{"compound": "initially clean amorphous HfO2 in which O is replaced by 2 F, 0.8 per square nanometre", "system": "recoil ejection of Hf from the surface, Hf given momentum along the outward surface normal, 5 Hf-O and 1 Hf-F bonds to the rest of the surface, Δz = 1.08 Å below the highest atom, 1.19 nm² cell, 0 K", "method": "r2SCAN molecular dynamics", "remark": "not checked against measurements; may be off, as the trajectory didn't conserve energy well; it passes close to another atom; a learned potential made the glass", "threshold energy for recoil ejection of Hf in the form of HfFO2 [eV]": 19.1}